Calculated properties

Within rev-vdW-DF2, SiCl2CH2CHCH2 adsorbed on Si-terminated MnP-type RhSi(011) (axes b < a < c) (remark: some starts fell apart, so it may be short-lived) is found to have a C-Si bond length within the adsorbate of 1.90 Å and a longest Si-Cl bond length within the adsorbate of 2.29 Å.
Within rev-vdW-DF2, SiH2(CH3)2/Ni(111) (remark: some starts fell apart, so it may be short-lived) is found to have a C-Si bond length within the adsorbate of 1.88 Å and a Si-H bond length within the adsorbate of 1.50 Å.